DFT results

hybrid DFT (HSE06) predicts that Br migration by the interstitial mechanism in cubic BAs [F-43m] (path: the lowest for long-range travel, charge +1) (remark: an unconfirmed saddle; not checked against measurements) has a lowest principal value of the elastic dipole difference, saddle point minus orientation-averaged ground state (positive = expansive) of -7.1 eV, a ΔP2 (ΔP1 ≤ ΔP2 ≤ ΔP3), principal values of the saddle-point elastic dipole minus the orientation-averaged ground-state dipole, positive = expansive of -6.3 eV and a highest principal value of the activation elastic dipole tensor (saddle point minus orientation-averaged ground state, positive for expansion) of 16.1 eV.
hybrid DFT (HSE06) predicts that Au diffusing interstitially in GaP (path: the lowest for long-range travel, charge -1) (remark: a rival form or path lies close; not checked against measurements) has a lowest principal value of the elastic dipole difference, saddle point minus orientation-averaged ground state (positive = expansive) of -7.3 eV, a ΔP2 (ΔP1 ≤ ΔP2 ≤ ΔP3), principal values of the saddle-point elastic dipole minus the orientation-averaged ground-state dipole, positive = expansive of -2.8 eV and a highest principal value of the activation elastic dipole tensor (saddle point minus orientation-averaged ground state, positive for expansion) of 6.7 eV.
DFT (r2SCAN) gives F diffusing interstitially in ZnSe (path: the lowest for long-range travel, charge -1) (remark: not checked against measurements) a lowest principal value of the elastic dipole difference, saddle point minus orientation-averaged ground state (positive = expansive) of -4.1 eV, a ΔP2 (ΔP1 ≤ ΔP2 ≤ ΔP3), principal values of the saddle-point elastic dipole minus the orientation-averaged ground-state dipole, positive = expansive of -2.4 eV and a highest principal value of the activation elastic dipole tensor (saddle point minus orientation-averaged ground state, positive for expansion) of 4.7 eV.
DFT (PBEsol) gives migration of the Ni_Ta–Vac_Ta pair in theta-TaN [P-6m2] (path: the lowest for long-range travel within one plane) (remark: a rival form or path lies close; not checked against measurements) a lowest principal value of the elastic dipole difference, saddle point minus orientation-averaged ground state (positive = expansive) of -9.2 eV, a ΔP2 (ΔP1 ≤ ΔP2 ≤ ΔP3), principal values of the saddle-point elastic dipole minus the orientation-averaged ground-state dipole, positive = expansive of 0.6 eV and a highest principal value of the activation elastic dipole tensor (saddle point minus orientation-averaged ground state, positive for expansion) of 15.2 eV.